Simulation summary

With RPBE, we obtain for La2CoAlO6 (P4/mmm) a density of states within about 0.2 eV of the Fermi level of 0.342 states/eV per atom, a spin polarisation near the Fermi level of -73.15 % and a largest spin moment on one atom of 0.750 μB.